First-principles data

DFT (r2SCAN) run on L21 HfMnRh2 finished: unsigned on-site spin magnetic moment (Mn, w/ SOC) = 4.10 μB, unsigned on-site spin magnetic moment (Rh, w/ SOC) = 0.40 μB, total spin magnetic moment with spin-orbit coupling = 4.85 μB per formula unit